DFT results

ordered SrSmGa₀.₇₅Al₀.₂₅O₄ [No. 2] (start: r²SCAN, carriers: both) was studied in G0W0 from r²SCAN (remark: without spin-orbit coupling), where its hole mass by G0W0, in the heaviest direction equals 17.08 mₑ, its assured density-of-states mass of the holes by G0W0 equals 3.21 mₑ, its complexity factor of the holes by G0W0 equals 3.1 and its assured complexity factor of the holes by G0W0 equals 2.9.
Within G0W0 from r²SCAN, Y3O3(OH)Se [R-3m] (start: r²SCAN, carriers: holes) (remark: or more) is found to have a hole mass by G0W0, in the heaviest direction of 50 mₑ.